First-principles data

[PBEsol] Sr2AlGeP in P21/m: compression modulus = 46 GPa
[PET-OMat-S (machine-learned potential)] Zr4RuAlC2 in P-6m2: compression modulus = 135 GPa
[PBEsol] LaInGe in C2/m: compression modulus = 64 GPa
[vdW-DF3-opt1] ScSrBaSbO6 in F-43m: compression modulus = 153 GPa
[PBEsol] ZnAu4 in I4/mmm: compression modulus = 163 GPa
[PBEsol] In2Cd2O5 in R3m: compression modulus = 131 GPa
[PBEsol] CuPtW in P4/nmm: compression modulus = 249 GPa
[vdW-DF2] Sc2CdSeTe3 in P1: compression modulus = 19 GPa
[MACE-MPA-0 (machine-learned potential)] La2Co2RhNi in C2/m: compression modulus = 103 GPa
[PBEsol] AuInSe2 in P1: compression modulus = 24 GPa
[PBEsol] SnZnZrMg in Pmmm: compression modulus = 87 GPa
[PET-OMat-S (machine-learned potential)] CdHg4Zn3S8 in P3m1: compression modulus = 55 GPa
[PBEsol] PtCdH6 in R-3: compression modulus = 32 GPa
[PBEsol] V2NbMoC3 in R3m: compression modulus = 277 GPa
[rVV10] ordered Hf0.5Zr0.5STe in P-3m1: compression modulus = 32 GPa
[PET-OMAD-S (machine-learned potential)] AlInBP3 in Cm: compression modulus = 92 GPa
[PBEsol] cubic perovskite NbCaO3 in Pm-3m: compression modulus = 192 GPa
[PBEsol] HgCu2SiS4 in I-42m: compression modulus = 85 GPa
[PET-OMAD-S (machine-learned potential)] In2AlN3 in Imm2: compression modulus = 152 GPa
[PBEsol] SnIn2CaO6 in R3: compression modulus = 149 GPa
[PBEsol] WSi5C6 in P3m1: compression modulus = 227 GPa
[PBEsol] ordered Y2In0.5Al0.5 in P-6m2: compression modulus = 59 GPa
[PBEsol] Ti2TaAlC2 in P3m1: compression modulus = 184 GPa
[SevenNet-0 (machine-learned potential)] Bi2PtNi in P-3m1: compression modulus = 107 GPa